{"compound": "monoclinic Ra2LaTaO6", "space_group": "C2/m", "method": "r2SCAN meta-GGA", "theoretical density [g/cc]": 8.60, "decomposition energy (negative if stable) [meV/atom]": -46, "crystal binding energy relative to isolated atoms [eV/atom]": 6.51}